Calculated properties

We ran PET-OMAD-S (machine-learned potential) on MgZnGe2As4 (I-4) and found that its vt (polycrystal) is 2.438 km/s and its elastic Debye temperature θD is 282.7 K.